Simulation summary

Crystal & Space group & Theory & K$_0$ [GPa] \\
\hline
Mg$_4$CdIn$_2$Ga$_4$O$_8$(PO$_4$)$_4$ & C2/m & r²SCAN+rVV10 & 135 \\